DFT results

At the LDA level, tetragonal Ta₂Ni₃(100) in P4/nmm (9.4 Å film) shows a work function of 4.50 eV.